First-principles data

Q: What does optB88-vdW give for Si₂H₄O₂SSe [#7] (pressure: 3 GPa) (remark: doubtful: the k-points may have missed a band edge, or a crossing of bands)?
A: The electron effective mass is 1.05 m_e.

Task: estimate the HSE06+D3(BJ) result for GeH₃BCl₅PSi [#11] (pressure: 1 GPa).
Answer: electron effective mass 1.74 m_e

Q: What does rVV10 give for C₈H₈I₄ [#14] (with the lattice vectors of C₈H₈Br₄)?
A: The electron effective mass is 1.35 m_e.

Task: estimate the PBEsol result for BaPbCl4 [P4/mmm].
Answer: electron effective mass 0.43 m_e

Q: What does r2SCAN+rVV10 give for rhombohedral bismuth ferrite ([11̄00]–[112̄0] shear strain: +1.8%)?
A: The electron effective mass is 4.08 m_e.

Q: What does vdW-DF-C09 give for AlH3 [R-3c] (at 10 GPa)?
A: The electron effective mass is 0.35 m_e.

Q: What does PBEsol+D3(BJ) give for tristrontium aluminate (Sr₃Al₂O₆) [#139] ((100) biaxial strain, ε = +2.4%)?
A: The electron effective mass is 0.52 m_e.

Task: estimate the HISS result for C₁₂H₈AgN₅O₃ [#5] (pressure: 2 GPa).
Answer: electron effective mass 1.73 m_e

Task: estimate the PBEsol result for TiHfCd₂O₆ [#146] (-3% [0001] uniaxial strain).
Answer: electron effective mass 0.81 m_e

Task: estimate the PBEsol result for anatase-type SnO2 [I41/amd] (on the lattice of ZrO2).
Answer: electron effective mass 0.18 m_e
Experiment gives unstrained SnO2 (P42/mnm) an electron mass of 0.3 m_e (density-of-states).

Task: estimate the rev-vdW-DF2 result for h-BN [P63/mmc] (-4.5% biaxial strain in the (0001) plane, other dimensions held).
Answer: electron effective mass 0.54 m_e

Task: estimate the HLE17 result for lead metatantalate (PbTa₂O₆) [#123] (remark: doubtful).
Answer: electron effective mass 0.50 m_e

Q: What does PBEsol give for CaPb2Ti3O9 [Cmmm] (at 4.5 GPa) (remark: doubtful)?
A: The electron effective mass is 0.61 m_e.

Task: estimate the PBEsol result for Zn₃Cd₂MgTe₆ [#8] ((010) biaxial strain, ε = -1.5%).
Answer: electron effective mass 0.09 m_e

Task: estimate the SCAN result for Al₄InP₂As₃ [#44].
Answer: electron effective mass 0.34 m_e

Q: What does PBEsol+D3 give for wurtzite-kesterite ZnAg₂SiS₄ (pressure: 3 GPa)?
A: The electron effective mass is 0.20 m_e.